gaseous Cu(nacnac)(C2H4), name: (N,N'-dimethyl-2,4-pentanediiminato)(ethylene)copper by ωB97X-D3(BJ) → r(Cu-N) (center to ligand) 1.934 angstrom, r(Cu-C) (center to ligand) 2.003 angstrom, C2H4-Cu-N angle 129 degrees, N–Cu–N angle 101 degrees